| formula | space group | functional | wavenumber of the lowest-lying optical phonon at the Brillouin zone centre (negative if imaginary) [1/cm] |
|---|---|---|---|
| PbWO₃ | Pm-3m, #221 | LDA | 63.02 |
| ordered AgGaS₁.₅Te₀.₅ | C2, #5 | PET-OMat-S (machine-learned potential) | 16.23 |